Calculated properties

the second variant of the Σ13(510) copper grain boundary with the atoms at the roomy site and the tight site removed was studied in PET-MAD (a learned potential), where its segregation energy per defect equals -1.07 eV, its boundary energy equals 1.15 J/m² and its excess volume equals 0.218 Å.

Within PET-MAD (a learned potential), a (20-23) ruthenium grain boundary with the atoms at its large-volume site and its small-volume site removed is found to have a segregation energy per defect of -2.02 eV, a boundary energy of 1.79 J/m² and an excess volume of 0.280 Å.

Within PET-MAD (a learned potential), the Σ17(223) Cu GB with S_Cu at the loose site is found to have a segregation energy per defect of 0.0576 eV, a boundary energy of 0.748 J/m² and an excess volume of 0.778 Å.

variant 2 of the Ru (10-15) GB with S replacing the host atoms at the large-volume site and the small-volume site was studied in PET-MAD (a learned potential), where its segregation energy per defect equals -1.26 eV, its boundary energy equals 0.495 J/m² and its excess volume equals 1.02 Å.

a Σ = 11 (332) boundary in molybdenum containing a monovacancy at its most spacious host site was studied in PET-MAD (a learned potential), where its segregation energy per defect equals -2.64 eV, its boundary energy equals 1.79 J/m² and its excess volume equals 0.171 Å.

Within r²SCAN, a (10-13) grain boundary in Ru with O in hole 1 is found to have a segregation energy per defect of -1.30 eV, a boundary energy of -0.144 J/m², an excess volume of 0.447 Å and a specific resistance of 0.5882 fΩ m².

Within PET-MAD (a learned potential), the Σ17(410) Cu GB with C_Cu at the loose site is found to have a segregation energy per defect of 0.493 eV, a boundary energy of 1.26 J/m² and an excess volume of 0.696 Å.

Within PET-MAD (a learned potential), a Σ5(310) grain boundary in iridium with silicon replacing the host atom at the small-volume site is found to have a segregation energy per defect of -0.128 eV and an excess volume of 0.895 Å.

a Σ5(310) grain boundary in W with O in hole 1 was studied in r2SCAN (relaxing), where its segregation energy per defect equals -3.48 eV, its boundary energy equals -1.10 J/m², its excess volume equals 0.567 Å and its specific resistance equals 2.275 fΩ m².

a Σ27(115) Co GB with S_i in cavity 1 was studied in PET-OMATPES (a learned potential), where its segregation energy per defect equals -1.10 eV, its boundary energy equals 0.107 J/m² and its excess volume equals 0.877 Å.

Within PET-MAD (a learned potential), a Σ3(112) molybdenum grain boundary with nitrogen segregated to interstitial site 1 is found to have a segregation energy per defect of -1.36 eV, a boundary energy of -1.20 J/m² and an excess volume of 0.435 Å.

Within PET-MAD (a learned potential, grain ang: 18, relaxed ang: 14), a (10-13) grain boundary in Ru with C in hole 1 is found to have a segregation energy per defect of -0.982 eV, a boundary energy of -0.0785 J/m² and an excess volume of 0.262 Å.

a Σ5(210) grain boundary in Mo, second form, with S for its roomy atom and S for its tight atom was studied in PET-MAD (a learned potential), where its segregation energy per defect equals -2.94 eV and its excess volume equals 0.748 Å.

a (10-12) grain boundary in Ru with C in hole 2 and S for its roomy atom was studied in PET-MAD (a learned potential), where its segregation energy per defect equals -0.414 eV, its boundary energy equals -0.0332 J/m² and its excess volume equals 1.35 Å.

Within r²SCAN, the W Σ5(310) grain boundary with B at interstitial site 1 is found to have a segregation energy per defect of -4.60 eV, a boundary energy of -2.24 J/m², an excess volume of 0.452 Å and a specific resistance of 2.209 fΩ m².

Within r²SCAN, a Σ5(210) grain boundary in Cu with B in hole 1 and H in hole 3 is found to have a segregation energy per defect of -0.795 eV, a boundary energy of -0.775 J/m², an excess volume of 0.689 Å and a specific resistance of 0.5391 fΩ m².